{"compound": "aqueous conversion of [Zr(C2H5NO2)(OH)2(H2O)4]²⁺ (distorted dodecahedral, singlet, ligand bound by 2 carboxyl O, protonated at amine N) to [Zr(C2H5NO2)(OH)2(H2O)5]²⁺ (dodecahedral, singlet, ligand bound by 1 carboxyl O, protonated at amine N)", "system": "balanced by liquid water; ligand, in any protonation state: glycinate", "method": "r²SCAN-D4/SMD//B3LYP-D4 with no outer waters", "remark": "not checked against measurements", "standard free energy change ΔG° at 25 °C [kJ mol⁻¹]": 14.7}
{"compound": "gas-phase dissociative electron attachment e⁻ + ZnEtI → ZnI⁻ + C2H5", "method": "PBE0-D3(BJ)//ωB97X-D3(BJ)", "remark": "not checked against measurements", "thermochemical threshold at 0 K [eV]": 0.45}
{"compound": "a shorted capacitor of polar (Pca21) Hf0.5Zr0.5O2 (001) between O-ended RuO2(100) electrodes", "system": "8 cation planes thick, ordered alloy, rutile RuO2 strained to fit the film, abrupt single-domain model, polarization counted from cubic fluorite, polarized from bottom to top, with one O moved from the film's outermost layer into the electrode at the top interface, one per 79 Å², neutral cell, planes counted from the interface that the polarization points away from", "method": "r²SCAN+rVV10", "remark": "not checked against measurements; the moved atom left the layer that it was put in; the defect is spread over several sites; the film became distorted at an interface", "defect-induced band shift in cation layer 1 with respect to the Fermi level [eV]": -0.05, "defect-induced band shift in cation layer 2 with respect to the Fermi level [eV]": -0.05, "defect-induced band shift in cation layer 3 with respect to the Fermi level [eV]": -0.05, "defect-induced band shift in cation layer 4 with respect to the Fermi level [eV]": -0.09, "defect-induced band shift in cation layer 5 with respect to the Fermi level [eV]": -0.13, "defect-induced band shift in cation layer 6 with respect to the Fermi level [eV]": -0.19}
{"compound": "α-AlF3(01-12) at its fivefold site", "system": "top Al atom (originally bonded to 5 F) carrying 1 I (the surface has 1 F fewer), 1.92 nm² cell", "method": "r²SCAN+rVV10", "remark": "a state may be metastable", "net Bader charge on the Al atom [e]": 2.63, "outward displacement of the Al atom [Å]": 0.16, "minimum Al-surface bond length [Å]": 1.78, "number of remaining Al–surface bonds": 5}